First-principles data

| compound | space group | case | method | result |
|---|---|---|---|---|
| BiCa₄S₂Br | I4/mmm, no. 139 | - | HSE06 | calculated band gap 1.9 eV |
| AlCuSr₂ | R3m, no. 160 | - | PBEsol | density of states within about 0.2 eV of the Fermi level 0.972 states/eV per atom; shear modulus (Hill average) 6.14 GPa; Young's modulus (Hill average) 16.75 GPa; elastic constant C11 35.22 GPa; elastic constant C12 21.12 GPa; elastic constant C13 14.36 GPa |
| Mg6GeO8 | Fm-3m | -4.5% biaxial strain in the (001) plane | PBEsol | lowest optical phonon at the zone centre (negative if imaginary) 194.2 cm⁻¹; mean lattice thermal conductivity at 300 K 16.79 W/(m K); lattice thermal conductivity across the c axis at 300 K 18.99 W/(m K); lattice thermal conductivity along the c axis at 300 K 12.40 W/(m K); mean lattice thermal conductivity at 300 K with a single isotope of each element 17.31 W/(m K) |
| MnCdTe₂ | Pmm2, no. 25 | constrained to the CdZnTe₂ lattice | LDA | magnetic moment 1.2 μB per atom |